DFT results

With HSE06@PBE, we obtain for a 2D form of In2SSe in P21/m, no. 11 (2L) a theoretical band gap of 2.4 eV.

With r2SCAN, we obtain for C4Nb3Ta in R-3m, no. 166 a theoretical band gap of 0.0 eV.